First-principles data

According to ωB97X-D3(BJ), gaseous SnCpMe3 (name: (cyclopentadienyl)trimethyltin) has a length of the shortest bond between central Sn and ligand C of 2.121 Å, a longest center-to-ligand Sn–C distance of 3.621 Å, a smallest C–Sn–C bond angle of 110 deg, a widest angle at tin between two Sn–C bonds of 112 deg, a smallest C–Sn–Cp bond angle of 84 deg and a maximum C–Sn–Cp_cent angle of 119 deg. At the ωB97X-D3(BJ) level, gaseous Sn(vinyl)4⁺ (doublet, cation of: tetravinyltin) shows a length of the shortest bond between central Sn and ligand C of 2.078 Å, a longest center-to-ligand Sn–C distance of 2.203 Å, a smallest C–Sn–C bond angle of 76 deg and a widest angle at tin between two Sn–C bonds of 119 deg. According to ωB97X-D3(BJ), gaseous SnMe3(Me-amd)⁺ (doublet, cation of: (N,N'-dimethylacetamidinato)trimethyltin) has a length of the shortest bond between central Sn and ligand C of 2.108 Å, a longest center-to-ligand Sn–C distance of 2.120 Å, a length of the shortest bond between central Sn and ligand N of 2.227 Å, a longest center-to-ligand Sn–N distance of 2.866 Å, a smallest C–Sn–C bond angle of 113 deg and a widest angle at tin between two Sn–C bonds of 121 deg. According to ωB97X-D3(BJ), gaseous SnMe2(CF3) (name: dimethyl(trifluoromethyl)tin) has a length of the shortest bond between central Sn and ligand C of 2.142 Å, a longest center-to-ligand Sn–C distance of 2.220 Å, a smallest C–Sn–C bond angle of 103 deg and a widest angle at tin between two Sn–C bonds of 111 deg. At the ωB97X-D3(BJ) level, gaseous SnMe3(vinyl)⁺ (doublet, cation of: trimethyl(vinyl)tin) shows a length of the shortest bond between central Sn and ligand C of 2.080 Å, a longest center-to-ligand Sn–C distance of 2.518 Å, a smallest C–Sn–C bond angle of 94 deg and a widest angle at tin between two Sn–C bonds of 120 deg. At the ωB97X-D3(BJ) level, gaseous Sn(allyl)⁺ (singlet, cation of: (allyl)tin) shows a length of the shortest bond between central Sn and ligand C of 2.332 Å and a longest center-to-ligand Sn–C distance of 2.399 Å. According to ωB97X-D3(BJ), gaseous SnMe3(acac)⁻ (doublet, anion of: (acetylacetonato)trimethyltin) has a length of the shortest bond between central Sn and ligand C of 2.151 Å, a longest center-to-ligand Sn–C distance of 2.199 Å, a length of the shortest bond between central Sn and ligand O of 2.048 Å, a longest center-to-ligand Sn–O distance of 2.156 Å, a smallest C–Sn–C bond angle of 97 deg and a widest angle at tin between two Sn–C bonds of 120 deg. According to ωB97X-D3(BJ), gaseous SnMe3(NC4H8)⁻ (doublet, anion of: trimethyl(pyrrolidino)tin) (remark: the ion is at best metastable) has a length of the shortest bond between central Sn and ligand C of 2.184 Å, a longest center-to-ligand Sn–C distance of 2.282 Å, a tin–nitrogen distance of 2.223 Å, a smallest C–Sn–C bond angle of 95 deg, a widest angle at tin between two Sn–C bonds of 103 deg and a narrowest C–Sn–N angle of 92 deg.